Simulation summary

According to r2SCAN+rVV10, K on Al's site in Al4Sb3As (P-43m) (an ordered alloy) has a Bader charge of the K atom (defect charge +1) of 0.75 e, a Bader charge of the K atom (defect charge -1) of 0.72 e and a Bader charge of the K atom (defect charge -2) of 0.72 e.
According to rev-vdW-DF2//r2SCAN+rVV10, the reaction N-H* + TiCl4 → N-TiCl3* + HCl (first ligand exchange) on GaN(10-10), with one NH2 on each top Ga and one H on each top N (0.99 nm² cell) (remark: r2SCAN+rVV10 missed its lab check on barriers; a higher saddle may lie on the way) has an activation barrier (from the adsorbed state) of 0.88 eV, a transition-state energy (relative to the separated reactants) of -0.72 eV, a reverse barrier (from an intermediate) of 0.65 eV and an overall barrier (largest rise from any state to a later one, desorption included) of 1.10 eV.